Within PBEsol, S substituting for As (site 4 of 4) in GaAlAs2 (P1) (1 in 16) is found to have a substitution energy of 0.1 eV.
Within rev-vdW-DF2, a sheet of SnGeSSe (P21/m) (2 layers) (remark: doubtful) is found to have a cleavage energy of 0.4 J/m2.
Br at the Te position (Br_Te) in a sheet of MoSTe (1 out of 12) was studied in PBEsol, where its substitution energy equals 0.4 eV.
The (112̄0) face of NiPt intermetallic (P6̄m2) (d_slab = 6.7 Å) was studied in AM05 (remark: doubtful: it includes the strain energy of another functional's geometry), where its surface energy equals 2.6 J/m2.
Within PBEsol, Li7ZnSi4 (R-3m) (far pair) (remark: doubtful) is found to have an interaction energy of the pair (negative for attraction) of 0.092 eV.
Within SCAN, a neutral Ti antisite on the Zr site (Ti_Zr) in HfTiZr₂O₈ (hafnium titanium zirconium oxide) (I4̄2m) (vs. pure elements, 24 atoms/cell) (remark: doubtful: it includes the strain energy of another functional's geometry) is found to have a formation energy of 1.5 eV.
Within PBE, the scheelite-type yttrium vanadate(001) surface (d_slab = 11.3 Å) is found to have an electron affinity of 4.6 eV.
Within PBEsol, AlIn₂GaN₄ (aluminum indium gallium nitride) (P4̄2m) is found to have a bulk modulus of 162 GPa.
Within HSE06, F at the O position (F_O) (site 2 of 3) in BaSrHf₂O₆ (barium strontium hafnium oxide) (Imm2) (16.7% F doping) is found to have a calculated widest gap near the Fermi level of 4.975 eV and a calculated gap between filled and empty levels of 0.000 eV.
The (11-20) surface of MgBC (P-6m2) (5.7 Å film) was studied in PW91, where its work function equals 3.4 eV.
Within PBEsol, RhCo₃ intermetallic (P6̄m2) is found to have a volume of 11 Å³/atom.
Within PW91, a neutral Nb vacancy (V_Nb) in Li₂TaNbO₆ (lithium tantalum niobium oxide) (R3) (supercell of 40 atoms) is found to have a net spin moment of the cell of 5 μB and a largest spin moment on one atom of 0.595 μB.